First-principles data

KHg2AlS4 [I222], (001) facet, 12.7 Å thick
functional: r2SCAN+D3(BJ)-ATM
E_vac − E_VBM: 6.23 eV

ordered In0.6Al0.4P [C2], (100) facet, 9.0 Å thick
functional: r2SCAN
E_vac − E_VBM: 4.84 eV

GaSF [P3m1], two-dimensional crystal, 1 monolayer
functional: r2SCAN
remark: doubtful
E_vac − E_VBM: 7.35 eV

GeSi5 [P2/c], (001) facet, hydrogen-terminated film, 16.4 Å thick
functional: PBEsol
remark: doubtful: the cell's symmetry or starting geometry may have kept it from a lower structure
E_vac − E_VBM: 4.76 eV

CsAgCdTe2 [I-4m2], (100) facet, 4.6 Å thick
functional: N12-SX
E_vac − E_VBM: 4.56 eV

BaO6Cl2 [Fdd2], (010) facet, 13.3 Å thick
functional: SCAN+rVV10
E_vac − E_VBM: 7.56 eV

LaCoN3 [C2/m], (010) facet, 6.0 Å thick
functional: HSE06
E_vac − E_VBM: 3.02 eV

Sr2OPo [P4/nmm], (100) facet, 9.6 Å thick
functional: PBEsol
E_vac − E_VBM: 3.65 eV

SrTlO2Br [P21/m], (010) facet, 6.5 Å thick
functional: PBEsol
E_vac − E_VBM: 5.34 eV

ordered InP0.5As0.5 [Pmn21], (100) facet, 10.6 Å thick
functional: MS1
E_vac − E_VBM: 5.12 eV

W4MoS6Te4 [Cm], sheet, 2 layers
functional: HSE06+D3(BJ)
remark: doubtful
E_vac − E_VBM: 4.57 eV

BiSb2GaTe6 [Cm], two-dimensional crystal, 1 monolayer
functional: HSE06+D3
E_vac − E_VBM: 5.15 eV

InSnBr3 [R-3], (0001) facet, 14.2 Å thick
functional: HLE17
E_vac − E_VBM: 6.26 eV

KMnSbI6 [P312], (11-20) facet, 3.8 Å thick
functional: PBEsol
remark: doubtful: a label or description may not fit the structure that was computed
E_vac − E_VBM: 5.75 eV

GaAlCl4 [P21/c], (001) surface, 4.7 Å film
functional: r2SCAN
E_vac − E_VBM: 7.36 eV

Cs2GeF2Cl4 [I4/mmm], (100) surface, 7.0 Å film
functional: r2SCAN
E_vac − E_VBM: 7.03 eV